r2SCAN predicts that intermetallic TiFeNiAl [F4̄3m] (ε_biax = +4.5% in the (001) plane, all other strains zero) (remark: doubtful) has a magnetization M of 0.3 Bohr magnetons per atom.
PBEsol gives Rb₂LiMoF₆ (rubidium lithium molybdenum fluoride) [Fm3̄m] (with the lattice vectors of K₂LiMoF₆) a maximum local spin moment of 1.870 μB.
AM05 gives KInS₂ (potassium indium sulfide) [P3m1] a formation energy from the elements of -0.9 eV/atom.
PET-OMat-S (machine-learned potential) predicts that HfNb₂TiC₄ (hafnium niobium titanium carbide) [P2/m] (remark: without LO-TO splitting) has a top zone-centre optical mode of 717 1/cm.
r2SCAN gives MnBeGeSiAs4 [I-4] a magnetization M of 0.6 Bohr magnetons per atom.
SevenNet-0 (machine-learned potential) gives CuGeInO₆Si [R3] an elastic stiffness coefficient c44 of 73.25 GPa, a highest Γ-point phonon frequency of the simulation cell of 738.2 1/cm, a ΔE_mix vs. R3 CuInGe₂O₆ and R3 CuInSi₂O₆ of 7.214 meV per atom, a νH of 0.269, a longitudinal wave velocity of the polycrystalline aggregate of 6.385 km s⁻¹ and a transverse sound velocity vt of the polycrystalline aggregate of 3.588 km s⁻¹.
MACE-MPA-0 (machine-learned potential) gives IrB₄ (iridium boride) [R3̄m] (remark: doubtful: it relaxed to a cell whose proportions differ from the given one's by over 8%) a formation energy from the elements of 0.0 eV/atom.
PBEsol predicts that Ca3Mg2Al [P4/mmm] (remark: without LO-TO splitting) has a top zone-centre optical mode of 221 1/cm.
r²SCAN+D3(BJ) gives Nb4Si3GeTe4 [I-42m] a mean atomic volume of 21 A^3/atom.
HSE06 gives Mg3Hg3Se2S4 [Cm] an average nearest-neighbor distance at the 4-coordinate Mg site of 2.515 angstrom.
LAK predicts that MgSc2Sn [P4/mmm] has a formation energy from the elements of -0.4 eV/atom.
r2SCAN predicts that La₃Y₂Ta₂O₁₂ (lanthanum yttrium tantalum oxide) [Cm] has a calculated density of 6.840 g/cc, an average nearest-neighbor distance of 2.167 angstrom, a unit-cell parameter a of 12.67 angstrom, a unit cell dimension b of 6.033 angstrom, a lattice constant c of 7.633 angstrom and an interaxial angle β in the conventional cell of 107.1 deg.
LDA predicts that C₂CsO₂ [C2/m] has a mean atomic volume of 17 A^3/atom.
r2SCAN predicts that Ag₂CdGeSeTe₃ [Cm] ([100] axis strained uniaxially by +2%) has a unit-cell parameter a of 8.953 angstrom, a unit cell dimension b of 8.891 angstrom, a lattice constant c of 7.605 angstrom, a calculated density of 5.800 g/cc, an average nearest-neighbor distance of 2.592 angstrom and a min. Se–1NN distance of 2.413 angstrom.
N12 gives MgCa4O5 [I4/m] (remark: doubtful) a conduction-band effective mass of 0.63 mₑ.
HSE06 predicts that CGe₅Si₂ [Cmm2] has a DOS near EF (about ±0.2 eV) of 0.031 states/eV per atom.
HSE06 gives Sc₄Ni₃PtSb₄ (scandium nickel platinum antimonide) [P4̄3m] (remark: doubtful: it includes the strain energy of another functional's geometry) a ΔE_mix vs. F4̄3m ScPtSb and F4̄3m ScNiSb of 13.02 meV per atom.
HSE06 gives Sn2SeTe [P4/nmm] (remark: doubtful: it includes the strain energy of another functional's geometry) a formation energy from the elements of -0.3 eV/atom.
LDA gives Al₂BInN₄ [P4̄2m] (under an applied pressure of 10 GPa) a theoretical smallest valence-to-conduction band gap at the same k-point of 2.295 eV.
r²SCAN+D3(BJ)+SOC gives Mg₂HgZn₂Te₅ (magnesium mercury zinc telluride) [R3m] a hole conductivity effective mass (directional harmonic mean) of 0.203 mₑ.
r2SCAN gives CdZn4Se3Te2 [R3m] a lowest zone-center optical phonon frequency (negative if imaginary) of 25.73 1/cm.
PBEsol predicts that CsPbGaCl₆ (cesium lead gallium chloride) [P312] has a formation energy from the elements of -1.4 eV/atom.
MACE-MPA-0 (machine-learned potential) gives Ir3WO8 [Immm] an elastic Debye temperature θD of 406.5 K.
PET-OMat-S (machine-learned potential) gives Ga₃InP₃Sb [P3m1] (+0.8% (112̄0) biaxial strain) a total energy per atom referenced to zero strain of 1.219 meV per atom and a mean in-plane stress σ∥ (positive = tensile) of 0.978 GPa.
TASK predicts that BCuOSe [Cc] (under an applied pressure of 1.5 GPa) has a theoretical band-gap energy of 1.9 eV.
PBEsol predicts that CaHInSi [P3m1] (remark: doubtful) has an εs of 30.
r2SCAN predicts that BeCu₂PbTe₄ (beryllium copper lead telluride) [I4̄] has a formation energy from the elements of -0.2 eV/atom.
PBEsol predicts that Cd2Hg2ZnTe5 [R3m] (remark: without LO-TO splitting) has a top zone-centre optical mode of 179 1/cm.
PBEsol predicts that intermetallic Sc₃MgGa₂ [P4/mmm] (with the lattice vectors of Sc₃ZnGa₂) has a DOS near EF (about ±0.2 eV) of 0.607 states/eV per atom.
MEAM (force field) predicts that L12 CrNi3 [Pm-3m] (-1% uniaxial strain along [001]) has a lowest zone-center optical phonon frequency (negative if imaginary) of 187.1 1/cm.
LDA predicts that Br₂ClF₆K₃ [C2/m] has a ΔE_mix vs. R3̄m KClF₂ and R3̄m KBrF₂ of 0.972 meV per atom.
PBEsol gives IrPTe [P2₁3] a hole conductivity effective mass (directional harmonic mean) of 0.343 mₑ, an isotropic shear modulus μ (Hill approximation) of 107.2 GPa, an isotropic Young's modulus in the Voigt–Reuss–Hill (VRH) scheme of 267.0 GPa, an elastic stiffness coefficient c11 of 363.1 GPa and an elastic stiffness coefficient c12 of 80.31 GPa.